PET-MAD-S 1.6 (machine-learned potential) gives In3GaTe2Se2 (C2) a formation enthalpy of -0.5 eV per atom.